First-principles data

At the HSE06 level, orthorhombic Cd₂ZnSe₂S (310) (#36) (CdSe termination above CdZnSeS, from the bulk band edges) shows an E_vac − E_VBM of 6.4 eV.
At the r2SCAN+rVV10 level, triclinic Cu(SCN)₂ (101) (#2) (Cu(SCN)2 termination above Cu(SCN)2, from the bulk band edges) shows an E_vac − E_VBM of 6.4 eV.
According to r2SCAN, w-BN (21-30) (#186) (BN termination above BN, from the bulk band edges) has an E_vac − E_VBM of 6.7 eV.
According to r2SCAN, orthorhombic perovskite ScAlO₃ (121) (O termination above 2 O, O and O, from the bulk band edges) has an E_vac − E_VBM of 7.6 eV.
According to r2SCAN, the (100) surface of SmCrS3 (Pnma) (ending in S over Sm, from the bulk band edges) (remark: 4f levels left out) has an E_vac − E_VBM of 5.8 eV.
According to HSE06, monoclinic Sr₃ScSb₃ (001) (#14) (Sr termination above Sb, from the bulk band edges) has an E_vac − E_VBM of 3.6 eV.
At the HSE06 level, triclinic CdC₁₂N₂H₁₀Br₂ (100) (#2) (Br termination above H, from the bulk band edges) shows an E_vac − E_VBM of 7.5 eV.
According to r2SCAN+rVV10, cubic Y₂ZnSe₄ (110) (#227) (a half layer of YSe₂ termination above YZnSe₂, from the bulk band edges) has an E_vac − E_VBM of 6.0 eV.
According to HSE06, trigonal Sr₃Cr₂MoO₉ (10-11) (#164) (a half layer of SrO termination above CrO₂, SrO and MoO₂, from the bulk band edges) has an E_vac − E_VBM of 5.4 eV.
At the r2SCAN+rVV10 level, tetragonal AgMg₂InSe₄ (110) (#121) (AgInSe₂ termination above Mg₂Se₂, from the bulk band edges) shows an E_vac − E_VBM of 6.2 eV.
According to HSE06, orthorhombic BaPdS₂ (110) (#63) (Ba termination above S, from the bulk band edges) has an E_vac − E_VBM of 4.1 eV.
At the r2SCAN level, rhombohedral Ba₄RhO₆ (10-11) (#167) (a half layer of Rh termination above 2 O, from the bulk band edges) shows an E_vac − E_VBM of 3.7 eV.
According to r2SCAN, hexagonal La₃ZnAlS₇ (10-10) (#173) (a half layer of Zn termination above S, from the bulk band edges) has an E_vac − E_VBM of 5.8 eV.
At the HSE06 level, monoclinic Y₂O₃ (100) (a half layer of O termination above YO, from the bulk band edges) shows an E_vac − E_VBM of 7.2 eV.
According to HSE06, monoclinic BaMo₃O₁₀ (100) (#14) (2 O termination above O, from the bulk band edges) has an E_vac − E_VBM of 8.4 eV.
According to HSE06, trigonal TlScMo₂O₈ (0001) (#164) (a half layer of Tl termination above O, from the bulk band edges) has an E_vac − E_VBM of 8.0 eV.